Computed values

(111) surface of iridium with 25% of its fcc hollows occupied by oxygen in a 2×2 superstructure, surface Ir atom (bonded to O and 9 Ir, and to Ti of the adsorbate; 1.2 Å below the adsorbate-free surface's top heavy atom; one of 2 alike) beside reacted TiI4 (split into I3Ti (on Ir and O) and I (on Ir)), 0.98 nm⁻² coverage
functional: r²SCAN ΔSCF on r²SCAN+rVV10 geometries
remark: its lab check passed, but had no case like this; other products may be lower
binding energy of the Ir 4f7/2 photoemission line (zero at the Fermi level, calibrated using one measured line): 60.63 eV
ΔBE(Ir 4f7/2) vs. the substrate peak: -0.18 eV
Ir 4f7/2 BE shift from the substrate line (initial-state part only): -0.31 eV
final-state (screening) contribution to the Ir 4f7/2 binding energy shift from the substrate line: 0.13 eV